DFT results

Compound, Symmetry, Functional, Remark, Highest optical phonon frequency at Γ [cm^-1]
AlAgCu2, #99, MACE-MPA-0 (machine-learned potential), without LO-TO splitting, 258
Ir2NiGa, #123, PET-OMat-S (machine-learned potential), without LO-TO splitting, 244